DFT results

formula; space group; theory; remark; net moment [μB/atom]
BeLiBO₃; C222; r²SCAN; -; 0.00
NiTmCaGe₃; Cmmm; r²SCAN; 4f moments left out; 0.00
Ga₂Sr₃O₅Cl₂; I4/mmm; r²SCAN; -; 0.00
CsPd2F5; Imma; r²SCAN; -; 0.00
wurtzite InP; P6₃mc; HSE06; -; 0.00
TiReSi; P-62m; GGA-PBE; -; 0.00
PtPdI₄; R-3; HSE06+D3; -; 0.00
CsKPt; P63/mmc; r2SCAN+rVV10; -; 0.00
AuLaOS; P4/nmm; r2SCANh; -; 0.00
PdMn₂Ca₂Sb₄; P4mm; r²SCAN; -; 0.00
VBaO₂N; P4mm; r2SCAN+rVV10; -; 0.00
ScLiSiO₄; Pmn2₁; r²SCAN; -; 0.00
CdHg₂PbF₆; P4/nmm; r²SCAN; -; 0.00
Mn₃Ag₂F₁₂; P-4m2; GGA-PBE; -; 0.65
CsYSe2; P63/mmc; r²SCAN; -; 0.00
Al₅Mn₄Si₃; P4mm; r²SCAN; -; 0.00
NaTlTe2; I4/mcm; r2SCAN+rVV10; -; 0.00
Cr₃BeO₆; P2₁; r2SCAN+U; -; 0.80
TiLiOF₃; Cc; r²SCAN; -; 0.00
Ca3Ni5Ga; I212121; r²SCAN; -; 0.00
LiMnO2; P-421m; r2SCAN+U; -; 0.00
MnVO4; Pnc2; r²SCAN; -; 0.67
ordered SeI₀.₅BrCl₀.₅; R3; r2SCAN+D4; -; 0.00
BeFeMn₃B₃; Pm; r²SCAN; -; 1.04